DFT results

wurtzite AlN in P63mc, interstitial C, net spin 0 μB at charge +2 and 1 μB at charge +1, in a metastable form at charge +2 | DD-r2SCAN (remark: such values missed their lab check) | vertical emission energy for radiative electron capture at charge state +2 2.57 eV | optical ionization energy (vertical) for electron detrapping from charge +1 5.59 eV | vertical emission energy for radiative hole capture at charge state +1 1.06 eV | E_abs for hole photoemission to the valence band from q = +2 (vertical) 4.07 eV
amorphous Al₂O₃ surface bearing 7.2 OH groups per nm², reaction [C2H2N3]* + Mo(CO)6 → [C2H2N3]Mo(CO)5* + CO at a full inhibitor layer of 1,2,4-triazole (bound by triazole + OH* → C2H2N3* + H2O; 2.7 per nm²), less one molecule per cell,, 1.11 nm² supercell, gas pressure 10 Pa | transition-state theory on ωB97M-V//r2SCAN+rVV10 (remark: not checked against measurements; an unconfirmed saddle; one patch of a glass that a learned potential made; the separated products may be too high; the slab has a lower form; with estimated vibrations) | log10 of net reaction events per site per second at 150 °C, disregarding competing reactions -9.8 | log10 of net reaction events per site per second at 250 °C, disregarding competing reactions -7.9 | log10 of net reaction events per site per second at 350 °C, disregarding competing reactions -6.5
the gas-phase reaction [Zn(OSiMe3)2]2 → 2 Zn(OSiMe3)2 | a collision-limit estimate on r2SCAN-D4//PBE0-D3(BJ) (remark: not checked against measurements) | upper bound on log10(k∞/s⁻¹) at 200 °C 3.9 | upper bound on log10(k∞/s⁻¹) at 300 °C 7.1 | upper bound on log10(k∞/s⁻¹) at 400 °C 9.3
cubic AlNi in Pm3̄m, stretched along [100], otherwise unconstrained | r²SCAN (remark: past the first instability in r2SCAN) | ε_trans (⊥ load, ⊥ [010]) at ε_axial = +40% -10.6 % | ε_trans (⊥ load, ⊥ [010]) at ε_axial = +42.5% -10.8 % | ε_trans (⊥ load, ⊥ [010]) at ε_axial = +45% -10.9 % | ε_trans (⊥ load, ⊥ [010]) at ε_axial = +47.5% -11.1 % | ε_trans (⊥ load, ⊥ [010]) at ε_axial = +50% -11.2 % | ε_trans (⊥ load, ⊥ [010]) at ε_axial = +52.5% -11.3 %
bcc W(110) / Rh2Si-terminated MnP-type RhSi(101) junction, listed bottom to top, common cell with 11:3 surface unit cells, peak strain 2.2%, successive crystals' close-packed directions rotated 4° | r²SCAN (remark: an idealized interface) | net sheet charge density of the lower W (Bader partitioning) 2.9 e/nm² | Q_Bader/A of the upper RhSi -2.9 e/nm²
Si(100)-(2×1) with 0.5 ML NH₂ and 0.5 ML H (one of each on every dimer, NH₂ all on one side of the row), band of the symmetric N-H stretch of NH2 bonded to Si (4 modes per cell) at the reacting site before the step N-H* + HfCl4 → N-HfCl3* + HCl, lateral cell size 1.2 nm² | r2SCAN+rVV10 | intensity-weighted mean harmonic frequency 3478 1/cm | anharmonic wavenumber estimated from a Morse potential 3319 1/cm | harmonic wavenumber with deuterium substituted for hydrogen 2514 1/cm
amorphous SiCN:H with a hydrogen content of 39 at.% (simulation cell Si₃₆N₂₂C₂₈H₅₄), reaction Si-H + CH3OH → Si-OCH3 + H2 of one molecule with one Si-H bond, at one 1.49 Å bond picked for a low product, with the attacked Si bonded to 1 H, 1 N and 2 C, and the leaving H to 1 Si | transition-state theory on r2SCAN+rVV10 (remark: not checked against measurements; the glass is a bond-switching model; may be several orders of magnitude too high; no tunnelling or back reaction) | log10 of the rate constant in s⁻¹ from the pre-reaction complex at 25 °C -15.6 | log10 per-bond rate (s⁻¹, equilibrated with 1 bar of gas, 25 °C) -15.6
dissociation step *MoO(C₆H₆) → *MoO + *C₆H₆ on the (111) facet of Mo | RPBE//rev-vdW-DF2 (remark: this method puts whole depositions too far uphill) | ΔrE for separately adsorbed species 0.22 eV
monoclinic (P21/c) ZrO2 with Sc on 12.5% of the cation sites and compensating vacancies on 3.12% of the O sites, stress-free, one quasi-random Zr28Sc4O62 cell | r2SCAN+rVV10 (remark: not checked against measurements) | Hill bulk modulus, BH 181 GPa | Hill shear modulus, GH 86 GPa
cubic Sc2O3 in Ia-3, interstitial Cu | HSE06 (remark: the guest may have taken a host atom's site; this charge state isn't settled) | nearest-neighbour Cu–O distance, charge state -1 1.95 angstrom
TiSi2 in Fddd, Au on Si's site | optB86b-vdW on r2SCAN geometries (remark: not checked against measurements) | dissolution energy of Au with elemental bulk Au and Si as reference states 1.63 eV
monoclinic ZnGaInO₄ in P2/m, vacant gallium site, cation-ordered structure, total magnetic moment 1 μB for q = 0 and 0 μB for q = -1 | DD-r2SCAN (remark: one charge is never the lowest (negative U); the same atoms are lower as another defect; such barriers missed their lab check, and real ones can be far lower) | classical electron-capture energy barrier from the crossing of the configuration-coordinate curves, initial charge 0 0.00 eV | ΔEb for e⁻ capture (Marcus), initial charge state 0 0.00 eV | Marcus barrier height for hole trapping at the defect with charge -1 0.13 eV
4H-SiC, carbon self-interstitial neighboring a nitrogen interstitial defect, 4H polytype, charge -1, C1 symmetry, local vibrational mode: the 5th highest of 7 | r²SCAN (remark: may lie within the host's longitudinal optical band) | isotopic shift in harmonic frequency on replacing the defect's ¹⁴N with ¹⁵N -4.4 1/cm | harmonic isotopic shift Δν relative to ¹²C on ¹³C labeling of the defect's C atom -1.5 1/cm
AlMe3 adsorbed on fluorinated anatase TiO2(001), with 4.7 terminal F per nm², associative (non-dissociative) adsorption at 0.78 nm⁻² | rev-vdW-DF2//r2SCAN+rVV10 (remark: not checked against measurements; the real surface's reconstruction is left out; counts from the monomer, though the vapour can be largely dimers; at best metastable, as a reacted form is lower in r2SCAN+rVV10) | adsorption energy (negative if bound) -1.11 eV
cubic GaP, vacant gallium site, charge 0, spin 3/2, about Td symmetry, nucleus: Ga with 4 P at 2.36 Å, 5.95 Å from the atom with the most spin, mean of 12 alike | DD-PBE0 on HSE06 geometries | site spin magnetisation (Voronoi-cell integration) 0.000 electrons
Cu₂O(100) with 5.6 bridging OH/nm² (model of native copper oxide), reaction Ru(C6H6)(chd) → C12H13Ru* + H* (by C-H scission, and then H2O leaves to the gas, taking the surface's OH with it; Ru(C6H6)(chd) = (benzene)(1,3-cyclohexadiene)ruthenium), 1.43 nm² supercell, gas pressure 10 Pa | transition-state theory on rev-vdW-DF2//r2SCAN+rVV10 (remark: this method missed its lab check on sticking probabilities; a lower path may exist) | kB T² d ln k/dT for the reaction from the adsorbed state at 250 °C 1.38 eV | log10 of the surface reaction rate constant relative to the adsorbed state, k in s⁻¹, T = 250 °C 0.0 | log kb (base 10, backward reaction, s⁻¹) at 250 °C 0.7 | log10 of the reactive sticking probability at 250 °C -11.4